[r2SCAN] LaO8Si2Ta (space group I-4m2): lattice parameter a = 6.880 angstrom, lattice constant c = 5.985 angstrom, volumetric mass density = 5.910 g cm⁻³, mean nearest-neighbor separation = 1.739 angstrom
[PET-MAD-S 1.6 (machine-learned potential)] KRb3Mg4Bi4 (space group I4mm): formation energy from the elements = -0.63 eV/atom
[v2-sregTM] CuFe2Pd4Pt (space group Cmmm), P = 12 GPa: magnetic moment per atom = 0.96 Bohr magnetons per atom
[r2SCAN] Al2PSb (space group P3m1), +3% biaxial strain parallel to (0001), zero out-of-plane strain (remark: without LO-TO splitting): ω_max(Γ) = 397 1/cm
[HSE06] HfSnTi2 (space group Pmmm): frequency of the lowest Γ-point optical mode (negative values denote imaginary frequencies) = 107.2 1/cm
[PBEsol] NaP3 (space group R-3m): volumetric mass density = 1.581 g cm⁻³, mean nearest-neighbor separation = 2.234 angstrom, lattice parameter a = 5.015 angstrom, lattice constant c = 16.77 angstrom, average distance from the P site to its first coordination shell = 1.976 angstrom
[PBE0-1/3] BiCsNa2 (space group Fm-3m): theoretical band gap = 1.51 eV
[r2SCAN] CuGaW2 (space group Pmmm): volume = 14.5 A^3/atom
[PBEsol] Cs2PtF4Cl2 (space group I4/mmm), +2% uniaxial strain along [001]: strain energy = 0.354 meV atom⁻¹, axial stress under uniaxial loading (tensile positive) = 0.247 GPa
[PBEsol] In2TaAsO8 (space group Cmmm): transverse sound velocity vt of the polycrystalline aggregate = 3.367 km s⁻¹, Debye temperature (elastic) = 494.0 K
[BEEF-vdW] InMg5 (space group P4/mmm): electronic density of states near the Fermi level (within about 0.2 eV) = 0.431 states/eV per atom
[PBEsol] NbRu2Ta2W (space group Cmmm): formation energy from the elements = -0.26 eV/atom